Crystal  Theory  Rigidity modulus [GPa]  Elastic modulus [GPa]  experimental value
LiF  DFT (r2SCAN)  58  139  shear modulus 45 GPa, Young's modulus 116 GPa (cubic, polycrystal, 293 K)